First-principles data

Compound & Case & Functional & Remark & Energy of the S = 4 state relative to the broken-symmetry S = 0 state [kJ/mol] & Energy of the S = 3 state relative to the broken-symmetry S = 0 state [kJ/mol] & Energy of the S = 2 state relative to the broken-symmetry S = 0 state [kJ/mol] & Energy of the S = 1 state relative to the broken-symmetry S = 0 state [kJ/mol] & Energy of the S = 5 state relative to the broken-symmetry S = 0 state [kJ/mol] & Energy of the S = 0 state relative to the broken-symmetry S = 0 state [kJ/mol] \\
\hline
gaseous Fe2(C4H14NSi2)4 (C4H14NSi2 has SMILES C[SiH](C)[N-][SiH](C)C) & from the crystal with space group P-1, 1 formula unit per primitive cell & r2SCAN on an unrelaxed geometry taken from a crystal & the crystal's bond lengths may be wrong, to judge by measurements & 39.0 & 108 & 148 & 249 & 411 & 474 \\